Simulation summary

Task: estimate the r2SCAN result for GeSSnTe (I$\bar{4}$m2).
Answer: 589 nm reflectivity 68.10 %, 589 nm refractive index 4.371, optical constant k at λ = 589 nm 5.095, 193 nm refractive index 1.119 and optical constant k at λ = 193 nm 1.474

Q: What does rev-vdW-DF2 give for Hf$_2$S$_6$V (R$\bar{3}$) (at 2 GPa)?
A: The 589 nm reflectivity is 37.52 %, the 589 nm refractive index is 2.926, the 193 nm refractive index is 2.244 and the optical constant k at λ = 193 nm is 1.604.

Task: estimate the PBEsol result for O$_6$Sc$_3$V (R3).
Answer: 589 nm reflectivity 17.43 %, 589 nm refractive index 2.294 and 193 nm refractive index 2.256

Q: What does r2SCAN give for AgCu$_5$Ru$_2$ (P3m1) (-1.5% uniaxial strain along [0001])?
A: The 589 nm reflectivity is 67.03 %, the 589 nm refractive index is 2.449, the optical constant k at λ = 589 nm is 4.221, the 193 nm refractive index is 1.052 and the optical constant k at λ = 193 nm is 1.866.

Q: What does SOGGA give for B$_3$InNP$_3$ (Pm)?
A: The 589 nm reflectivity is 37.93 %, the 193 nm refractive index is 1.552 and the optical constant k at λ = 193 nm is 2.275.

Q: What does r2SCAN+D3(BJ) give for TaS2 (R-3m) (at 6 GPa)?
A: The 589 nm reflectivity is 42.94 %, the 589 nm refractive index is 1.702, the optical constant k at λ = 589 nm is 2.152, the 193 nm refractive index is 2.678 and the optical constant k at λ = 193 nm is 1.979.

Q: What does r2SCAN give for Cu$_4$MgMnZn$_2$ (P4/mmm)?
A: The 589 nm reflectivity is 73.89 %, the 589 nm refractive index is 1.479, the optical constant k at λ = 589 nm is 4.064, the 193 nm refractive index is 0.917 and the optical constant k at λ = 193 nm is 1.831.

Q: What does r2SCAN give for AgCuO$_4$Se (I$\bar{4}$) (on the lattice of AgCuSO4)?
A: The 589 nm reflectivity is 15.72 %, the 589 nm refractive index is 1.901, the optical constant k at λ = 589 nm is 0.778, the 193 nm refractive index is 1.751 and the optical constant k at λ = 193 nm is 0.885.

Q: What does BEEF-vdW give for NiSeS (P213)?
A: The 589 nm reflectivity is 52.93 %, the 589 nm refractive index is 3.141, the optical constant k at λ = 589 nm is 3.090, the 193 nm refractive index is 1.979 and the optical constant k at λ = 193 nm is 1.583.

Q: What does PBEsol give for Al$_3$NiTi (P3m1)?
A: The 589 nm reflectivity is 43.71 %, the 589 nm refractive index is 2.785, the optical constant k at λ = 589 nm is 2.338, the 193 nm refractive index is 1.135 and the optical constant k at λ = 193 nm is 2.498.

Q: What does r2SCAN give for B$_4$GaHf (Immm) (on the lattice of AlGaB4)?
A: The 589 nm reflectivity is 52.00 %, the 589 nm refractive index is 2.988, the optical constant k at λ = 589 nm is 2.999, the 193 nm refractive index is 1.949 and the optical constant k at λ = 193 nm is 2.357.

Task: estimate the MS1 result for Al$_4$CuPt$_3$ (Pmmm).
Answer: 589 nm reflectivity 63.62 %, 589 nm refractive index 2.423, optical constant k at λ = 589 nm 3.864, 193 nm refractive index 1.920 and optical constant k at λ = 193 nm 1.824

Task: estimate the r2SCAN result for In5AlP3Sb3 (P3m1).
Answer: 589 nm reflectivity 36.88 %, 589 nm refractive index 3.940, optical constant k at λ = 589 nm 0.751, 193 nm refractive index 1.031 and optical constant k at λ = 193 nm 2.350

Q: What does PBEsol give for AlAs2GaN4 (I-4) (on the lattice of AlIn2GaN4)?
A: The 589 nm reflectivity is 32.51 %, the 589 nm refractive index is 2.454, the optical constant k at λ = 589 nm is 1.617, the 193 nm refractive index is 2.057 and the optical constant k at λ = 193 nm is 2.108.

Task: estimate the PBEsol result for AuZn$_5$ (Cmmm).
Answer: 589 nm reflectivity 85.05 %, 589 nm refractive index 1.294, optical constant k at λ = 589 nm 5.418 and optical constant k at λ = 193 nm 1.852

Task: estimate the r2SCAN result for PtCo3Al4 (P4/mmm) (+0.75% uniaxial strain along [110]).
Answer: 589 nm reflectivity 45.92 %, 589 nm refractive index 2.530, optical constant k at λ = 589 nm 2.500, 193 nm refractive index 2.381 and optical constant k at λ = 193 nm 2.170